Computed values

| Formula | Space group | Case | Method | Remark | Highest-frequency Γ mode without LO–TO splitting [1/cm] |
|---|---|---|---|---|---|
| Ag2Ga2STe3 | C2 | at 4.5 GPa | r2SCAN | without LO-TO splitting | 354 |
| Hf-Rh-Bi compound HfRhBi | F-43m, No. 216 | with the lattice vectors of HfRhSb | r2SCAN | without LO-TO splitting | 207 |